Calculated properties

ωB97M-V//r2SCAN+rVV10 gives the reaction Al* + 3 F* + 2 HCl(g) → Al vacancy + AlFCl2(g) + 2 HF(g) at a top Al atom (originally bonded to 2 O and 2 F) on a-Al2O3 surface, F surface density 7.2 nm⁻² (1.11 nm^2 surface supercell) (remark: r2SCAN+rVV10 missed its lab check on which materials etch; one patch of a glass that a learned potential made; the surface is metastable, as it has a lower form) an overall reaction energy per atom removed of 3.59 eV.
transition-state theory on rev-vdW-DF2//r2SCAN+rVV10 predicts that the reaction O-H* + Ru(chd)(CO)3 → O-Ru(CO)3(chd·H)* (Ru(chd)(CO)3 = tricarbonyl(1,3-cyclohexadiene)ruthenium) on hydroxylated m-ZrO2(-111) with 4.5 bridging OH/nm² (10 Pa gas pressure, 1.33 nm² cell) (remark: this method missed its lab check on sticking probabilities; a lower path may exist; the product can fall back, so it assumes a further step that takes 1 s; with estimated vibrations) has a log10 of the net rate per site in s⁻¹, ignoring competing reactions (150 °C) of -19.5, a log10 of the net rate per site in s⁻¹, ignoring competing reactions (250 °C) of -16.5, a log10 of the net rate per site in s⁻¹, ignoring competing reactions (350 °C) of -15.4 and a log10 of the net rate per site in s⁻¹, ignoring competing reactions (450 °C) of -15.5.
r2SCAN+rVV10 predicts that originally adsorbate-free Si(100) with buckled dimer rows in p(2×2) order, with 5.1 HF nm⁻² added by adsorption (1.18 nm^2 surface supercell) (remark: a rebuilt layer, which a real surface needn't reach) has a mean Bader charge (added H bonded to 1 Si) of -0.65 e and a mean H-Si bond length (added H bonded to 1 Si) of 1.486 Å.
rev-vdW-DF2 predicts that an orthorhombic hafnium silicide HfSi(0 1 0) slab (Pnma, No. 62) (axes: 6.9 × 3.8 × 5.2 Å) (remark: not checked against measurements) has a surface energy of 2.1 J/m2.